Calculated properties

formula, space group, theory, energy of mixing from Li4GeO4 and Li4SnO4 in the Cmcm structure [meV/atom]
Li8SnGeO8, Amm2, MACE-MPA-0 (machine-learned potential), 3.141